Calculated properties

TaPd5Al [P4/mmm] by r²SCAN => energy of formation -0.58 eV/atom
RbCaLaCl6 [P-31c] by r2SCAN+rVV10 => energy of formation -2.67 eV/atom